First-principles data

Formula & System & Theory & Remark & Result \\
\hline
reaction of SiBr$_{3}$F with HF to form SiBr$_{2}$F$_{2}$ and HBr in the gas phase & - & ωB97M-V//ωB97X-D3(BJ) & this method missed its lab check on activation energies & activation enthalpy at 298 K relative to the separated reactants on the singlet surface 104.6 kJ mol⁻¹ \\
reaction of Ta(CH$_{3}$O)(CH$_{3}$)$_{2}$Cl$_{2}$ with CH$_{3}$OH to form Ta(CH$_{3}$O)$_{2}$(CH$_{3}$)Cl$_{2}$ and CH$_{4}$ in the gas phase & - & r²SCAN-D4//ωB97X-D3(BJ) & the same calculation in ωB97M-V missed its lab check on activation energies & activation enthalpy at 298 K relative to the separated reactants on the singlet surface 3.0 kJ mol⁻¹ \\
gas-phase reaction NiCl2 + H2 → NiHCl + HCl & - & CCSD(T)//ωB97M-V & not checked against measurements; the saddle lies below the separated products; the program warned about an electronic state; a large T1 diagnostic; oxidative addition wasn't searched & one-step activation enthalpy at 298 K relative to the separated reactants 119.0 kJ mol⁻¹ \\
abstraction SiCl(CH$_{3}$)$_{3}$(g) + CH$_{3}$(g) → SiCl(CH$_{2}$)(CH$_{3}$)$_{2}$(g) + CH$_{4}$(g) & - & PW6B95-D3(BJ)//ωB97X-D3(BJ) & the same calculation in ωB97M-V missed its lab check on activation energies & 298 K activation enthalpy for the doublet channel measured from the separated-reactant asymptote 40.8 kJ mol⁻¹ \\
gas-phase abstraction by Cl from Rh(N,N'-dimethylacetamidinate)(CO)$_{2}$, giving Rh(CH$_{3}$NC(CH$_{2}$)NCH$_{3}$)(CO)$_{2}$ + HCl & Me-amd: N,N'-dimethylacetamidinate & PW6B95-D3(BJ)//ωB97X-D3(BJ) & the same calculation in ωB97M-V missed its lab check on activation energies; the saddle lies below the separated products & 298 K activation enthalpy for the doublet channel measured from the separated-reactant asymptote -35.8 kJ mol⁻¹ \\
the gas-phase abstraction Al(CH3CH(CH3)O)(CH3)2 + CF3 → Al(CH3CH(CH3)O)(CH2)(CH3) + CHF3 & - & PW6B95-D3(BJ)//ωB97X-D3(BJ) & the same calculation in ωB97M-V missed its lab check on activation energies & 298 K activation enthalpy for the doublet channel measured from the separated-reactant asymptote 24.8 kJ mol⁻¹ \\
the gas-phase protolysis SiH2I2 + HBr → SiHBrI2 + H2 & - & PBE0-D3(BJ)//ωB97X-D3(BJ) & the same calculation in ωB97M-V missed its lab check on activation energies & activation enthalpy at 298 K relative to the separated reactants on the singlet surface 131.7 kJ mol⁻¹ \\
the gas-phase insertion SiBr4 + GeH2 → GeH2BrSiBr3 & - & ωB97M-V//ωB97X-D3(BJ) & this method missed its lab check on activation energies & activation enthalpy at 298 K relative to the separated reactants on the singlet surface 0.3 kJ mol⁻¹ \\
gas-phase reaction SiH[N(CH3)2]3 + AlCl3 → SiCl[N(CH3)2]3 + AlHCl2 & - & ωB97M-V//ωB97X-D3(BJ) & not checked against measurements; the saddle lies below the separated products & activation enthalpy at 298 K relative to the separated reactants on the singlet surface 17.2 kJ mol⁻¹ \\
the gas-phase reaction MoCp2 + Si(OOH)(OSiH3)3 → MoH(OOSi(OSiH3)3)Cp2 & second reactant: a molecular model of a hydroperoxide; surface modeled: silica & ωB97M-V//ωB97X-D3(BJ) & not checked against measurements & enthalpy of activation at 298 K (triplet pathway, from separated reactants) 43.3 kJ mol⁻¹ \\
the gas-phase abstraction SiH3N(CH3)2 + CF3 → SiH2N(CH3)2 + CHF3 & - & CCSD(T)//ωB97X-D3(BJ) & the same calculation in ωB97M-V missed its lab check on activation energies & 298 K activation enthalpy for the doublet channel measured from the separated-reactant asymptote 17.0 kJ mol⁻¹ \\
the gas-phase ligand exchange B(CH3)3 + SiCl(CH3)3 → BCl(CH3)2 + Si(CH3)4 & - & PBE0-D3(BJ)//ωB97X-D3(BJ) & not checked against measurements & activation enthalpy at 298 K relative to the separated reactants on the singlet surface 171.8 kJ mol⁻¹ \\